First-principles data

GGA-PBEsol gives Zr-site vanadium in a sheet of zirconium disulfide (6.25% V substitution) an electron affinity of 5.82 eV.
optB88-vdW predicts that a freestanding sheet of Mo₂W₃S₇Se₃ (space group Cm) (2-layer) (remark: doubtful) has an E_vac − E_VBM of 4.74 eV.
N12 predicts that a neutral Pt vacancy in Fe4Co3PtNi2 (space group Amm2) (50-atom cell, from the pure elements) (remark: doubtful: it includes the strain energy of another functional's geometry) has an energy of formation of 2.37 eV.
HSE predicts that Zn₄Ge₄TeSe₃ (space group P3m1) (remark: doubtful: the cell and its end members may not have kept one structure) has an alloy formation enthalpy from the P3m1 parent compounds ZnGeTe and ZnGeSe of -11.39 meV/atom.
WC predicts that Mo-site Cu (Cu(Mo)) (site 2 of 2) in β′-molybdenum trioxide (1-in-8 replacement) (remark: doubtful) has a computed width of the largest electronic gap close to E_F of 0.438 eV. Experimentally, undoped MoO3 (Pnma) has a band gap of 2.9 eV (crystalline).
r²SCAN gives Al₂GaIn₂Sb₅ (100) (space group I4̄m2) (4.5 Å thick film) an electron affinity of 3.93 eV.
GGA-PBEsol gives Na₃KH₄ (space group Pm3̄m) a bulk modulus of 21 GPa.
r²SCAN gives the (100) surface of BaRuPF (space group P4/nmm) (10.2 Å film) a mean nearest-neighbor separation of 2.425 angstrom, a slab thickness between the outermost nuclei of 8.592 angstrom and a minimum nearest-neighbour distance of 2.264 angstrom.
GAM gives the neutral Sn vacancy (V(Sn)) (site 1 of 3) in Sn₃Cu₄Au (space group Pmm2) (32-atom host supercell, chemical potentials taken from the elemental phases) (remark: doubtful: it includes the strain energy of another functional's geometry) an energy of formation of 1.05 eV.
HSE gives a freestanding sheet of CrNbS₅ (space group P2₁/m) (1L nanosheet) (remark: doubtful: the differences between the cells may be largely numerical noise or rounding) a work function of 5.40 eV.
r²SCAN predicts that Zn₈Ta (100) (space group I4/mmm) (4.1 Å thick film) has a work function of 4.33 eV.
r²SCAN predicts that HfGa₂CdO₆ (112̄0) (space group P3̄m1) (6.8 Å thick film) has a surface energy γ of 0.96 J/m^2.